Calculated properties

α-quartz SiO2(10-10) with 7.6 vicinal SiOH/nm², band of the O-H stretch of hydrogen-bonded OH bonded to Hf and Si (the lower in wavenumber of 2 such; one mode per cell) at the reacting site after the step O-H* + HfCl4 → O-HfCl3* + HCl, slab model with a cell area of 1.3 nm² by GGA-PBEsol (remark: not checked against measurements; the product may have lower forms) => infrared intensity per cell for polarization perpendicular to the surface 4.9 km/mol
β-Ga2O3 (space group C2/m, no. 12), tin–oxygen complex (Sn_Ga–O_i), charge 0, spin 1/2, on the Ga site with 6 O at a mean 2.00 Å, about C1 symmetry, nucleus: Ga with 6 O at 1.86 to 2.20 Å, 3.37 Å from the atom with the most spin by r2SCAN on HSE06 geometries (remark: this charge is never the stable one; the isotropic part lacks core polarization; in a test radical the isotropic part was over 25% off the all-electron value) => Fermi contact term for ⁶⁹Ga -31.6 MHz, b(⁶⁹Ga) (axial hf term, A∥ = a + 2b) 0.61 MHz
orthorhombic SrBi2Ta2O9 (space group Cmc21, no. 36), iridium dopant on a strontium site (Ir_Sr) by DD-RSH-CAM (remark: a further charge may be stable) => most positive stable charge 3 e, lower limit of the stable charge states -1 e
wurtzite AlN, osmium dopant on an aluminum site (Os_Al), total magnetic moment 2 μB for q = +3 and 1 μB for q = +2 by r²SCAN (remark: such values missed their lab check) => Franck–Condon shift dFC in charge state +3, from the geometry of charge state +2 0.62 eV, HR factor, q = +3, starting at the q = +2 geometry 14, effective mode energy in charge state +3, one-dimensional +3/+2 configuration coordinate 34 meV, Franck–Condon shift dFC in charge state +2, from the geometry of charge state +3 0.64 eV, HR factor, q = +2, starting at the q = +3 geometry 14, effective mode energy in charge state +2, one-dimensional +3/+2 configuration coordinate 35 meV